DFT results

Calculations on Mn3MgSe4 in Pmn21, orthorhombic with r2SCAN+rVV10 yield a bulk modulus of 54 GPa.
Calculations on Sc3CuC2 in P63/mmc with r2SCAN yield a states at the Fermi level of 0.056 per eV per atom.
With r2SCAN+rVV10, we obtain for C11H11F3N2O4S in P-1, triclinic a mean Bader basin volume (C) of 9.5 Å³, a mean Bader basin volume (H) of 5.4 Å³, a mean Bader basin volume (O) of 17.1 Å³, a mean Bader basin volume (N) of 12.2 Å³, a mean Bader basin volume (S) of 4.9 Å³ and a mean Bader basin volume (F) of 15.1 Å³.
Calculations on BiGaAl2S6 in C2/c with r2SCAN+rVV10 yield an electron effective mass of 0.77 electron masses.
With r2SCAN+SOC, we obtain for YAgSeS in P21 a r2SCAN gap with the coupling of 1.42 eV.
With r2SCAN+rVV10, we obtain for ordered Mg0.5Cd0.5Te0.5Se0.5 in R3m, rhombohedral a gap slope with pressure of 44.5 meV/GPa, a theoretical gap slope with log volume of -1.99 eV, a theoretical least direct gap slope with log volume of -1.99 eV and a hydrostatic bulk modulus of 44.6 GPa.
With r2SCAN+rVV10, we obtain for C20H17F5N2O2 in P1 a hole mass (along a) of 2.9 m_e.
Calculations on VO5Se in C2/c, monoclinic with r2SCAN yield an elastic constant (C11) of 228 GPa, an elastic constant (C12) of 38.7 GPa, an elastic constant (C13) of 91.4 GPa, an elastic constant (C22) of 61.7 GPa, an elastic constant (C23) of 35.7 GPa and an elastic constant (C33) of 248 GPa.